Simulation summary

At the HSE06 hybrid DFT level, Te on P's site next to a vacancy of P in zinc-blende GaP in F-43m (charge +1, spin 1/2, about C1 symmetry, nucleus: P with 4 Ga at 2.35 to 2.38 Å, 2.38 Å from the atom with the most spin) (remark: this charge is never the stable one; the isotropic part lacks core polarization) shows an isotropic component of the phosphorus-31 hyperfine tensor of 88.0 MHz and an axial hyperfine parameter b of phosphorus-31 (with A∥ = a + 2b) of 14.5 MHz.